According to r2SCAN, cubic Rb2LiAlF6 (Fm-3m) has a density of 4.02 g/cm³ and a cohesive energy of 4.64 eV/atom.